Calculated properties

According to SevenNet-l3i5 (machine-learned potential), cubic Ru2FeV (Fm-3m) has a lowest zone-center optical phonon frequency (negative if imaginary) of 79.38 1/cm.
At the GGA-PBEsol level, orthorhombic TiTeO4 (Cmmm) shows a lowest zone-center optical phonon frequency (negative if imaginary) of -317.1 1/cm.
At the PET-MAD-S 1.6 (machine-learned potential) level, InSc4Al2N7 (I4mm) shows a lowest zone-center optical phonon frequency (negative if imaginary) of -135.6 1/cm.
According to MACE-MPA-0 (machine-learned potential), orthorhombic In2TeS (Fmmm) has a lowest zone-center optical phonon frequency (negative if imaginary) of -28.88 1/cm.
At the SevenNet-0 (machine-learned potential) level, orthorhombic TiV2NbO8 (Cmm2) shows a lowest zone-center optical phonon frequency (negative if imaginary) of -97.24 1/cm.
At the r²SCAN level, C15 TaV2 (Fd-3m) (+2% uniaxial strain along [001], other dimensions held) shows a lowest zone-center optical phonon frequency (negative if imaginary) of 101.9 1/cm.
According to MACE-MPA-0 (machine-learned potential), orthorhombic WV3O8 (Cmmm) has a lowest zone-center optical phonon frequency (negative if imaginary) of -306.0 1/cm.
According to GGA-PBE, monoclinic ScTaMo2 (P2/m) has a lowest zone-center optical phonon frequency (negative if imaginary) of 116.9 1/cm.
According to MACE-MPA-0 (machine-learned potential), Ta2Co3Ag (R-3m) has a lowest zone-center optical phonon frequency (negative if imaginary) of -46.24 1/cm.
At the LDA level, orthorhombic Ga2AlAs3 (Imm2) (-2% biaxial strain in the (001) plane) shows a lowest zone-center optical phonon frequency (negative if imaginary) of 72.90 1/cm.
At the PET-OMAD-S (machine-learned potential) level, rhombohedral In4AlP5 (R3m) shows a lowest zone-center optical phonon frequency (negative if imaginary) of 39.65 1/cm.
At the GGA-PBEsol level, monoclinic Ga4PSb2As (Pm) shows a lowest zone-center optical phonon frequency (negative if imaginary) of 46.57 1/cm.